[HSE06] 4H-SiC, As in an interstitial position (As_i) (remark: the guest may have taken a host atom's site; this charge state isn't settled): distance from the As atom to its nearest neighbour, C (charge +5) = 1.90 Å, distance from the As atom to its nearest neighbour, Si (charge +2) = 2.20 Å, distance from the As atom to its nearest neighbour, Si (charge +1) = 2.20 Å, distance from the As atom to its nearest neighbour, Si (charge 0) = 2.19 Å, distance from the As atom to its nearest neighbour, Si (charge -1) = 2.19 Å